First-principles data

r2SCAN predicts that a mercury atom occupying a zinc lattice site (Hg_Zn) in Ag2ZnSiS4 (Pc) (1/4 substitution) has a substitution energy E_sub of 1.57 eV.

r2SCAN predicts that Ba2Cu3VS6 (C2/c) has a heat of formation of -1.29 eV per atom.